First-principles data

r2SCAN on r2SCAN+rVV10 geometries predicts that a free-standing (001) film of 6 cation layers cut from anatase (I41/amd) TiO2 (bare) (remark: not checked against measurements; these methods wrongly put other TiO2 phases below rutile) has a relative energy E_rel (bulk P42/mnm rutile = 0) of 306.6 meV per cation and a bulk transformation energy from rutile (P42/mnm) to the polymorph from which the slab was cut of -42.5 meV per cation.